monoclinic ordered Ge₀.₂₅Si₀.₇₅O₂ in C2, under biaxial strain of +3% in the (001) plane | DFT-PBE | unit-cell parameter a: 7.400 Å | lattice parameter b: 7.393 Å | unit-cell parameter c: 7.080 Å | crystallographic density Dx: 2.443 g cm⁻³ | average nearest-neighbour interatomic distance: 1.649 Å | shortest Si nearest-neighbour distance: 1.633 Å